crystal & space group & system & theory & result & experiment \\
\hline
Y2Co2B2C & C2/m, No. 12 & - & r²SCAN & CIELAB lightness 74; colour parameter a* 0.00; CIE 1976 b* coordinate 2; chroma in the CIE L*a*b* colour space 2 & - \\
PdAuBi & Cmcm, No. 63 & - & r²SCAN & Fermi-level DOS including spin-orbit effects 0.32 per eV per atom & - \\
FeRuP4 & P2/m, No. 10 & - & r²SCAN & mh at 18° to the (001) plane normal 0.59 m₀; hole effective mass at 18 degrees from the crystallographic a direction 0.74 m₀; hole eff. mass (b direction) 1.0 m₀ & - \\
Zr2CuAu & Pmma, No. 51 & - & r²SCAN & Im ε_inter at ħω = 0.5 eV 14; Im ε_inter at ħω = 0.75 eV 12; Im ε_inter at ħω = 1 eV 22; Im ε_inter at ħω = 1.25 eV 26; Im ε_inter at ħω = 1.5 eV 24; Im ε_inter at ħω = 2 eV 24 & - \\
Eu2Au3Al4Si2 & Cmmm, No. 65 & - & r²SCAN & average QTAIM charge of Eu 1.38 e; average QTAIM charge of Au -2.94 e; average QTAIM charge of Al 1.77 e; average QTAIM charge of Si -0.51 e & - \\
TiRh3 & P6_3/mmc, No. 194 & - & r²SCAN & Im ε_inter at ħω = 0.5 eV 51; Im ε_inter at ħω = 0.75 eV 45; Im ε_inter at ħω = 1 eV 38; Im ε_inter at ħω = 1.25 eV 33; Im ε_inter at ħω = 1.5 eV 38; Im ε_inter at ħω = 2 eV 42 & - \\
K4Y3PaS8 & R-3m, No. 166 & - & r2SCAN+rVV10 & principal component of the electric field gradient at the yttrium site 1.82 ×10²¹ V/m²; EFG asymmetry parameter η at the Y site 0.57 & - \\
C2H7N5O4 & P21/c & - & r2SCAN+SOC & r²SCAN energy gap with spin-orbit interaction 2.71 eV & - \\
BaPuTi2O6 & P4/mmm & - & r2SCAN+U & formation energy -3.4 eV per atom & - \\
CaNi2O(PO4)2 & Pnma, No. 62 & - & r2SCAN+U & magnetization 0.15 T; spin polarisation at the Fermi level 100 % & - \\
wurtzite-kesterite Cu2ZnSiS4 & - & - & r²SCAN & rigidity modulus 38.6 GPa; Young modulus 101 GPa; Poisson's ratio 0.30; volumetric mass density 4.04 g/cm^3; bulk modulus B 85.8 GPa; AU 0.25 & Cu2ZnSiS4 (orthorhombic, Pmn21): density = 3.94 g/cm³ \\
TlAgBaF6 & P312, No. 149 & - & r²SCAN & electron density-of-states effective mass 0.75 m₀; Nc at 300 K 1.6e+19 cm⁻³; energy separation between the two lowest conduction bands 3.57 eV; mdh* 37 m₀; 300 K effective density of valence-band states NV 5.6e+21 cm⁻³; energy separation between the two highest valence bands 0.00 eV & - \\
C12H19Cl2N3OPd & P-1, No. 2 & - & r2SCAN+SOC & r²SCAN energy gap with spin-orbit interaction 2.92 eV & - \\
PdSn4 & Ccce & 119Sn Mössbauer spectrum & r²SCAN & δ(Sn) relative to CaSnO3 or SnO2 2.49 mm/s; QS(Sn) 0.35 mm/s; principal component of the electric field gradient at the tin site -4.09 ×10²¹ V/m²; EFG asymmetry parameter η at the Sn site 0.39 & - \\
Zr3CoSn2 & Pnma & - & r²SCAN & mean atomic volume 21 Å³/atom & - \\
Cu2(SO4)3 & R-3, No. 148 & - & r²SCAN & effective mass of holes in the a–b plane 8.1 m₀; effective mass of holes in the c direction 5.5 m₀ & - \\
La2PdCuGe2 & P-6m2, No. 187 & - & r²SCAN & reflectance dip wavelength 530 nm; reflectivity at the bottom of the spectral dip 31 % & - \\
Zr4AuAlN2 & P-6m2 & - & r²SCAN & N 2p PDOS per atom integrated over occupied states 4.0; N 2p-band center vs. EF (occupied states) -5.16 eV & - \\
C14H15ClN4O & P-1, No. 2 & - & r2SCAN+rVV10 & energy separation between the two highest valence bands 0.01 eV & - \\
AgBi2TaO6 & P21/c & - & r²SCAN & E_hull 51 meV/atom; E_coh per atom 5.00 eV per atom; volumetric mass density 9.03 g/cm^3; ΔHf (incl. SOC) -1.663 eV per atom & - \\
V3WMo3 & P2_1/m, No. 11 & - & r²SCAN & Im ε_inter at ħω = 3 eV 22; Im ε_inter at ħω = 5 eV 17 & - \\
ScW3B4 & Pmm2, No. 25 & - & r²SCAN & average QTAIM charge of Sc 1.51 e; average QTAIM charge of W 0.68 e; average QTAIM charge of B -0.89 e & - \\
Na3Sr3Sb2P & P-62m, No. 189 & - & r2SCAN+rVV10 & magnitude of the Sr quadrupole coupling constant 27.0 MHz; highest Sr NQR frequency 4.49 MHz; principal component of the electric field gradient at the antimony site -3.07 ×10²¹ V/m²; EFG asymmetry parameter η at the Sb site 0.00; magnitude of the Sb quadrupole coupling constant 40.3 MHz; highest Sb NQR frequency 12.1 MHz & - \\
Fe2Ni3Rh3 & Pmmm, No. 47 & - & r²SCAN & minimum Ni–Ni interatomic distance 2.54 angstrom; shortest Fe–Rh distance 2.55 angstrom; shortest Ni–Rh distance 2.55 angstrom & - \\
Ni5Ir & Amm2, No. 38 & - & r²SCAN & average QTAIM charge of Ni 0.09 e; average QTAIM charge of Ir -0.44 e & - \\
YGaSi & Imma, No. 74 & - & r²SCAN & Si 3p PDOS per atom integrated over occupied states 2.9; Si 3p-band center vs. EF (occupied states) -4.19 eV & - \\
Y4MnGa12 & Im-3m, No. 229 & - & r²SCAN & site-resolved magnetic moment (Y) -0.03 Bohr magnetons; site-resolved magnetic moment (Mn) 2.95 Bohr magnetons & - \\
ordered Cs0.5K0.5MgP & P4mm, No. 99 & - & HSE & calculated electronic band gap 2.3 eV & - \\
SrIrF6 & C2/m, No. 12 & - & r²SCAN & ⟨μ_spin(Ir)⟩ including induced moments 1 Bohr magnetons & - \\
ReClF3 & P-1, No. 2 & - & r2SCAN+rVV10 & Re 5d PDOS per atom integrated over occupied states 4.5; DOS-weighted average of E − E_VBM over occupied Re 5d states -3.80 eV; Cl 3p PDOS per atom integrated over occupied states 5.1; DOS-weighted average of E − E_VBM over occupied Cl 3p states -2.44 eV; F 2p PDOS per atom integrated over occupied states 5.5; DOS-weighted average of E − E_VBM over occupied F 2p states -4.29 eV & - \\
YSb3 & Pmm2, No. 25 & - & r2SCAN+rVV10 & yttrium 4d density of states at the Fermi energy per eV per yttrium atom 0.024; antimony 5s density of states at the Fermi energy per eV per antimony atom 0.006; antimony 5p density of states at the Fermi energy per eV per antimony atom 0.049 & - \\
LaAu2Al5 & Immm, No. 71 & - & r²SCAN & shortest Au–Al distance 2.50 angstrom; shortest La–Au distance 3.27 angstrom & - \\